formula	symmetry	system	method	remark	result
SiH3 adsorbed on Si-terminated CoSi2(111) precovered with 6.3 CH2CHCH2 per nm²	-	1.12 nm² cell	rev-vdW-DF2	this method missed its lab check on clean surfaces; the surface itself rearranges; the layer rearranges into a higher form than its reference, and a lower one may exist; the search may have missed a lower arrangement of the layer	formation energy (against SiH4(g) and H2(g)) 0.34 eV; change in adsorption energy from the clean surface (positive if weaker) 1.22 eV
IrAl intermetallic	Pm$\bar{3}$m	Al-site W ($\mathrm{W_{Al}}$)	PBEsol + defect scattering theory	not checked against measurements; may not be converged with the cell's size; spin-orbit coupling would change it	residual resistivity in the dilute limit 54.8 μΩ cm per at.%